| compound | case | method | remark | E_a from the adsorbed reactant [eV] | reverse barrier referenced to the products adsorbed separately [eV] | transition-state energy relative to that on the clean surface, both referenced to the gas phase [eV] |
|---|---|---|---|---|---|---|
| the reaction CCHCH2CCCHCHC* → CCH2CHC* + CCHCHC* on Ru(0001) precovered with 2.0 CN per nm² | 1.02 nm² cell | optB88-vdW//rev-vdW-DF2 | the same calculation in rev-vdW-DF2 missed its lab check on clean surfaces' barriers; close to its periodic image, so may depend on the cell's size | 0.90 | 1.31 | 0.11 |